Computed values

| Crystal | Symmetry | System | Theory | Remark | Surface energy σ [J/m2] |
|---|---|---|---|---|---|
| CdMnTe2 | P-3m1 | (10-10) surface, 7.3 Å film | DFT-PBEsol | not the ground state; doubtful: it includes the strain energy of another functional's geometry | 0.42 |
| Co2AgCu(010) | Cm | 6.5 Å thick layer | vdW-DF-cx | doubtful: it includes the strain energy of another functional's geometry | 2.18 |
| TiPdSi2 | P21/m | (010) surface, 5.3 Å film | DFT-r2SCAN | - | 1.45 |
| TaN | P63/mmc | (10-10) surface, 10.0 Å film | DFT-PBEsol | - | 2.41 |